First-principles data

1. free-standing ZrO2 slab (parent phase: polar orthorhombic Pca21, orientation: (001), cation layers: 2), polarized along c, with OH⁻ and H⁺ bound to the positive and negative surfaces respectively, each at a coverage of 1 per 27 Å²: r2SCAN+rVV10 (remark: not checked against measurements; it may have no barrier to the lower form; rough, as the bare film leaves this phase; only metastable) E_ads per charge pair put on the faces of the bare film by taking up H2O (negative if favourable) -0.893 eV
2. free-standing Hf0.5Zr0.5O2 slab (parent phase: polar orthorhombic Pca21, orientation: (011), cation layers: 8), polar along c, Hf and Zr ordered in alternate layers, after adsorption of 1 H2O on each face of the 37 Å² cell: PBEsol on r2SCAN+rVV10 geometries (remark: the same calculation in r2SCAN+rVV10 missed its lab check; includes the effect of the field from its faces' net charge; it may have no barrier to the lower form; rough, as the bare film leaves this phase; only metastable) integral adsorption energy per H2O, starting from the uncovered film (negative for exothermic uptake) -0.924 eV